Computed values

- Na2LiRhH6 [#225]: GGA-PBEsol theoretical minimum direct energy gap 2.972 eV
- BaSrBi4O8 [#8]: r²SCAN+D3(BJ) (remark: doubtful) hole conductivity effective mass (directional harmonic mean) 1.863 m₀